| Formula | Symmetry | Case | Method | Remark | Surface energy [J/m²] |
|---|---|---|---|---|---|
| Mo2RhNi | I4/mmm | (100) surface, 3.7 Å film | MACE-MPA-0 (machine-learned potential) | - | 2.38 |
| Sc5MnCu4 intermetallic | P4/mmm | (110) surface, thickness t = 9.0 Å | hybrid DFT (HSE06) | doubtful: it includes the strain energy of another functional's geometry | 1.30 |
| K2LiScCl6 | I4/m | (100) surface, 6.9 Å film | DFT-PBEsol | - | 0.22 |
| Au5Cu2 | C2/c | (110) surface, 8.9 Å film | DFT (r2SCAN) | - | 1.04 |
| vanadium hafnium tantalum carbide (VHfTaC3) | I4mm | (110) surface, thickness t = 8.8 Å | r2SCAN+D3(BJ) | - | 1.76 |
| Al4GaP2Sb3 | Cm | (010) surface, thickness t = 4.2 Å | SevenNet-l3i5 (machine-learned potential) | - | 0.49 |
| plutonium oxyfluoride | P4/nmm | (100) surface, thickness t = 9.8 Å | DFT-PBEsol | - | 0.91 |
| potassium sodium iridium hydride (K2NaIrH6) | Fm-3m | (110) surface, thickness t = 5.7 Å | SevenNet-l3i5 (machine-learned potential) | - | 0.22 |
| AsIn5Sb4 | R-3m | (11-20) surface, thickness t = 8.4 Å | rev-vdW-DF2 | doubtful: it includes the strain energy of another functional's geometry | 0.51 |
| Pt4Ag | I4/m | (100) surface, 9.4 Å film | HISS+SOC | doubtful: it includes the strain energy of another functional's geometry | 2.00 |
| strontium magnesium gold germanide (SrMgAu2Ge2) | P-3m1 | (11-20) surface, thickness t = 8.9 Å | hybrid DFT (HSE06) | doubtful: it includes the strain energy of another functional's geometry | 0.84 |
| Ti3W4 intermetallic | Fmm2 | (100) surface, thickness t = 7.9 Å | r2SCAN+rVV10 | - | 3.31 |
| hafnium zirconium carbide (HfZr2C3) | I4/mmm | (110) surface, thickness t = 9.3 Å | r2SCAN+D3(BJ)+SOC | - | 2.12 |
| iron(II) selenate | Pmn21 | (100) surface, thickness t = 11.9 Å | hybrid DFT (HSE06) | not the ground state | 0.34 |
| V2Mo13 intermetallic | P-1 | (100) surface, thickness t = 10.2 Å | hybrid DFT (HSE06) | doubtful: it includes the strain energy of another functional's geometry | 3.55 |
| Fe8Pt intermetallic | I4/mmm | (100) surface, thickness t = 8.6 Å | MEAM (force field) | - | 2.50 |
| copper platinum antimonide (CuPtSb) | F-43m | (110) surface, thickness t = 12.9 Å | r2SCAN+SOC | doubtful: it includes the strain energy of another functional's geometry | 0.92 |
| magnesium cadmium mercury telluride (Mg2CdHgTe4) | P3m1 | (11-20) surface, thickness t = 9.2 Å | HISS | doubtful: it includes the strain energy of another functional's geometry | 0.26 |
| HfPo | P63/mmc | (11-20) surface, thickness t = 9.3 Å | hybrid DFT (HSE06) | doubtful: it includes the strain energy of another functional's geometry | 0.70 |
| Al2GeMgN4 | I-42m | (100) surface, thickness t = 4.5 Å | r2SCAN+SOC | doubtful: it includes the strain energy of another functional's geometry | 3.72 |
| HfZr2Zn3 intermetallic | P4/mmm | (101) surface, thickness t = 12.4 Å | mBEEF | doubtful: it includes the strain energy of another functional's geometry | 1.95 |
| Mg3La3Ir2Au | P-62m | (10-10) surface, 13.1 Å film | SOGGA | doubtful: it includes the strain energy of another functional's geometry | 1.08 |
| Ru5RhPt2 intermetallic | P3m1 | (11-20) surface, thickness t = 4.1 Å | r2SCAN+SOC | doubtful: it includes the strain energy of another functional's geometry | 2.90 |
| Heusler CuRh2Sn | Fm-3m | (110) surface, thickness t = 8.7 Å | PET-OMat-S (machine-learned potential) | - | 1.51 |
| SrYPt2P2 | P-3m1 | (11-20) surface, 8.2 Å film | DFT (r2SCAN) | - | 1.30 |
| MnAl5 intermetallic | P6322 | (10-10) surface, thickness t = 4.1 Å | DFT-PBEsol | - | 1.56 |
| Pd5Au4Ag2 intermetallic | P-1 | (100) surface, thickness t = 9.5 Å | DFT (r2SCAN) | - | 1.57 |
| Nb4VMn5 intermetallic | P4/mmm | (110) surface, thickness t = 8.5 Å | DFT-PBEsol | doubtful | 2.87 |
| U2Co2Sn intermetallic | P4/mbm | (100) surface, thickness t = 10.8 Å | DFT (r2SCAN) | doubtful: it includes the strain energy of another functional's geometry | 1.56 |
| hafnium zirconium niobium nitride (Hf2ZrNbN4) | R-3m | (11-20) surface, thickness t = 6.3 Å | PET-OMat-S (machine-learned potential) | - | 2.20 |
| RhPt2Pd8 intermetallic | C2/m | (110) surface, thickness t = 11.2 Å | BEEF-vdW | doubtful: it includes the strain energy of another functional's geometry | 1.68 |
| CaYPt2 intermetallic | Fm-3m | (110) surface, thickness t = 7.3 Å | r2SCAN+SOC | doubtful: it includes the strain energy of another functional's geometry | 1.04 |